DFT results

According to HSE06, cadmium substituting for lanthanum (Cd_La) in A-lanthana has a closest cadmium–oxygen distance, charge state +1 of 2.15 angstrom, a distance of the Cd atom from the lattice site, charge +1 of 0.47 angstrom, a closest cadmium–oxygen distance, charge state -1 of 2.19 angstrom, a distance of the Cd atom from the lattice site, charge -1 of 0.33 angstrom, a closest cadmium–oxygen distance, charge state -3 of 2.65 angstrom and a distance of the Cd atom from the lattice site, charge -3 of 0.34 angstrom.